First-principles data

TaSi2 [P6222], Au migration by the vacancy mechanism, on Ta's site, paired with a vacancy of Ta
functional: PBEsol on r2SCAN geometries
remark: not checked against measurements; an upper bound; activation energies built on it missed their lab check
migration energy along [010]: 5.42 eV
upper bound on the migration barrier within the (100) plane: 5.46 eV
upper bound on the migration barrier for three-dimensional diffusion: 5.58 eV
highest saddle-point energy for solute jumps, relative to the most stable solute–vacancy pair: 4.77 eV